Computed values

We ran ωB97M-V/SMD//B3LYP-D4 with no outer waters on ligand substitution in aqueous medium ([TeO(OH)2(H2O)] + C4H6O6 ⇄ [Te(C4H4O6)(OH)2] + 2 H2O) (ligand, in any protonation state: L-tartrate) (remark: not checked against measurements, and ωB97M-V/SMD's mean absolute error on binding constants is 9.3 log units) and found that its log10 of the equilibrium constant at 25 °C is 6.5 and its standard Gibbs energy of reaction at 25 °C is -37.3 kJ/mol.